monoclinic VNiTe4 in No. 12
functional: r2SCAN+rVV10
shortest Ni–Te distance: 2.57 angstrom
shortest V–Te distance: 2.69 angstrom